First-principles data

PBEsol on HSE06 geometries predicts that C on Si's site next to interstitial Cu in α-quartz SiO2 (P3221) (charge +2, spin 1/2, about C1 symmetry, nucleus: Cu with 3 O at 1.80 to 2.14 Å and 1 Si at 2.61 Å, part of the defect and with the most spin) (remark: not checked against measurements) has a ⁶³Cu quadrupole coupling constant CQ of 39.5 MHz.